crystal	symmetry	system	theory	remark	result
BaH2SiP4O14	P-1, No. 2	point defect N_O (site 5 of 7), 7.14% N substitution	GGA-PBEsol	-	total magnetization of the cell 1 μ_B
CoNiCuSi	F-43m	Mn substituting for Co, 1 in 8	EV93	doubtful: the run may have ended in a false, metastable or unconverged electronic or spin state	total magnetization of the cell 0.011 μ_B; maximum local spin moment 0.004 μ_B